DFT results

compound, symmetry, functional, remark, energy of mixing from CdO and MgO in the F-43m structure [meV/atom]
MgCd3O4, P-43m, RPBE, -, 7.521
ordered Mg0.5Cd0.5O, P-4m2, RPBE, -, 11.20
ordered Mg0.75Cd0.25O, P-43m, HSE03, doubtful: it includes the strain energy of another functional's geometry, 9.499